{"formula": "monoclinic Cu1 In2 Sb2 (001) surface", "sg": "P2₁/c", "case": "5.6 Å thick layer", "xc": "DFT-r2SCAN", "surface energy [J/m2]": 0.3}
{"formula": "trigonal As2 Na1 Pb2 Rb1 (112̄0) surface", "sg": "P3m1", "case": "6.4 Å thick layer", "xc": "DFT-HSE06", "surface energy [J/m2]": 0.3}
{"formula": "orthorhombic Al2 Ba3 Sn2 (100) surface", "sg": "Immm", "case": "11.4 Å thick layer", "xc": "PET-OMAD-S (machine-learned potential)", "surface energy [J/m2]": 0.7}
{"formula": "CaHfIr", "sg": "P4/nmm", "case": "(100) surface, 4.5 Å film", "xc": "TM", "remark": "doubtful: it includes the strain energy of another functional's geometry", "surface energy [J/m2]": 1.3}
{"formula": "BaCa", "sg": "P4/nmm", "case": "(100) surface, 14.0 Å film", "xc": "DFT-HSE06", "remark": "doubtful: it includes the strain energy of another functional's geometry", "surface energy [J/m2]": 0.4}
{"formula": "rhombohedral Ba3 Pt3 Sr1 (0001) surface", "sg": "R3̄", "case": "12.0 Å thick layer", "xc": "DFT-r2SCAN", "surface energy [J/m2]": 0.4}
{"formula": "orthorhombic Au3 Sc1 (001) surface", "sg": "Pmmn", "case": "10.0 Å thick layer", "xc": "LDA (VWN)", "remark": "doubtful: it includes the strain energy of another functional's geometry", "surface energy [J/m2]": 1.4}
{"formula": "orthorhombic Al1 O4 W1 (010) surface", "sg": "Cmmm", "case": "13.3 Å thick layer", "xc": "DFT-r2SCAN", "surface energy [J/m2]": 1.0}
{"formula": "orthorhombic Ca1 In1 N1 Sr1 (110) surface", "sg": "Cmcm", "case": "10.6 Å thick layer", "xc": "DFT-HSE06", "remark": "doubtful: it includes the strain energy of another functional's geometry", "surface energy [J/m2]": 0.9}
{"formula": "orthorhombic Sb1 Sc1 Te3 (010) surface", "sg": "Pnma", "case": "8.4 Å thick layer", "xc": "BEEF-vdW", "remark": "doubtful: it includes the strain energy of another functional's geometry", "surface energy [J/m2]": 0.4}
{"formula": "tetragonal Ti1 W2 (001) surface", "sg": "I4/mmm", "case": "14.2 Å thick layer", "xc": "DFT-PBEsol", "surface energy [J/m2]": 4.6}
{"formula": "Ti2Sn", "sg": "I4/mmm", "case": "(001) surface, 9.0 Å film", "xc": "DFT-PBEsol", "surface energy [J/m2]": 2.8}
{"formula": "CoNi", "sg": "P-6m2", "case": "(11-20) surface, 7.3 Å film", "xc": "MEAM (force field)", "surface energy [J/m2]": 2.0}
{"formula": "bct Sn (101) surface", "sg": "I4/mmm", "case": "7.7 Å thick layer", "xc": "WC", "remark": "doubtful: it includes the strain energy of another functional's geometry", "surface energy [J/m2]": 0.4, "lab value": "Sn (I41/amd): mean surface energy 0.685 J/m² (solid-vapour, at the melting point)"}
{"formula": "rhombohedral Au (0001) surface", "sg": "R3̄m", "case": "14.3 Å thick layer", "xc": "PET-MAD-S 1.6 (machine-learned potential)", "surface energy [J/m2]": 0.8, "lab value": "Au (fcc, Fm-3m): mean surface energy 1.4 J/m²"}
{"formula": "B2 LiTl (110) surface", "case": "16.9 Å thick layer", "xc": "DFT-r2SCAN", "remark": "doubtful", "surface energy [J/m2]": 0.5}
{"formula": "tetragonal Pd3 Sc2 Y1 (101) surface", "sg": "P4/mmm", "case": "9.4 Å thick layer", "xc": "DFT-PBEsol", "surface energy [J/m2]": 1.6}
{"formula": "FrSnTe3", "sg": "P-1", "case": "(001) surface, 7.1 Å film", "xc": "DFT-r2SCAN", "surface energy [J/m2]": 0.2}
{"formula": "tetragonal Cu1 Nb1 Ru1 (110) surface", "sg": "I4mm", "case": "4.6 Å thick layer", "xc": "r2SCAN+D3(BJ)-ATM", "surface energy [J/m2]": 2.3}
{"formula": "tetragonal Na2 Rb1 Se4 Ta1 (100) surface", "sg": "I4̄2m", "case": "3.8 Å thick layer", "xc": "BEEF-vdW", "remark": "doubtful: it includes the strain energy of another functional's geometry", "surface energy [J/m2]": 0.3}
{"formula": "tetragonal Ba2 O6 Ta1 Y1 (100) surface", "sg": "I4/m", "case": "11.8 Å thick layer", "xc": "MS1", "remark": "doubtful: it includes the strain energy of another functional's geometry", "surface energy [J/m2]": 1.1}
{"formula": "monoclinic Ge1 Si3 Ti1 Zr1 (100) surface", "sg": "C2", "case": "8.7 Å thick layer", "xc": "DFT-PBEsol", "surface energy [J/m2]": 1.7}
{"formula": "tetragonal La1 Mg5 Sr4 (110) surface", "sg": "P4/mmm", "case": "11.5 Å thick layer", "xc": "DFT-HSE06", "remark": "doubtful: it includes the strain energy of another functional's geometry", "surface energy [J/m2]": 0.5}
{"formula": "monoclinic Cd2 Hg1 Se2 Te1 (010) surface", "sg": "Cm", "case": "11.0 Å thick layer", "xc": "DFT-PBEsol", "surface energy [J/m2]": 0.3}
{"formula": "monoclinic Ag2 Pd3 Pt1 (001) surface", "sg": "P2₁/m", "case": "8.4 Å thick layer", "xc": "DFT-r2SCAN", "surface energy [J/m2]": 1.5}
{"formula": "trigonal C2 Hf3 N1 (101̄0) surface", "sg": "P3̄m1", "case": "5.6 Å thick layer", "xc": "DFT-HSE06", "remark": "doubtful: it includes the strain energy of another functional's geometry", "surface energy [J/m2]": 4.2}
{"formula": "YCoSn", "sg": "Pnma", "case": "(100) surface, 7.2 Å film", "xc": "MACE-MPA-0 (machine-learned potential)", "surface energy [J/m2]": 1.3}
{"formula": "orthorhombic Sc3 Se2 Si1 (001) surface", "sg": "Immm", "case": "11.5 Å thick layer", "xc": "DFT-HSE06", "remark": "doubtful: it includes the strain energy of another functional's geometry", "surface energy [J/m2]": 0.8}
{"formula": "Sc3IrO", "sg": "R-3c", "case": "(10-10) surface, 7.0 Å film", "xc": "DFT-HSE06", "remark": "doubtful: it includes the strain energy of another functional's geometry", "surface energy [J/m2]": 1.3}
{"formula": "trigonal Mg1 S3 Y2 (101̄0) surface", "sg": "P3̄m1", "case": "9.8 Å thick layer", "xc": "DFT-PBEsol", "surface energy [J/m2]": 1.4}
{"formula": "hexagonal Mn (0001) surface", "sg": "P6₃/mmc", "case": "15.9 Å thick layer", "xc": "vdW-DF3-opt1", "surface energy [J/m2]": 3.0}
{"formula": "hexagonal Al1 Cu3 Nb2 (101̄0) surface", "sg": "P6₃/mmc", "case": "8.5 Å thick layer", "xc": "PET-OMat-S (machine-learned potential)", "surface energy [J/m2]": 2.0}